{"compound": "unsupported (011) nanosheet comprising 8 cationic layers of orthorhombic Pca21-HfO2", "system": "polar axis c, with 1 × (Cl⁻ added on the positive face and H⁺ added on the negative face) per 37 Å² cell", "method": "r2SCAN+rVV10", "remark": "not checked against measurements", "surface stress σ_s parallel to the 5.22 Å side of the cell (+ tensile, − compressive) [N/m]": -0.22, "surface stress perpendicular to the 5.22 Å cell edge (tensile positive) [N/m]": 4.08, "magnitude of the shear component of the surface stress along the 5.22 Å axis [N/m]": 0.09}